1. decomposition of surface-bound H₂O to surface-bound OH and H on Ir(111) with 2.9 coadsorbed CH₂CHCH₂ per nm², simulation cell of 1.03 nm² in the surface plane: harmonic transition-state theory on RPBE//rev-vdW-DF2 log10(kf/s⁻¹) at 200 °C 2.3, log10(kf/s⁻¹) at 300 °C 3.7, log10(kf/s⁻¹) at 400 °C 4.7, 300 °C reverse rate constant per site at unit coverages, log10(k/s⁻¹) 8.9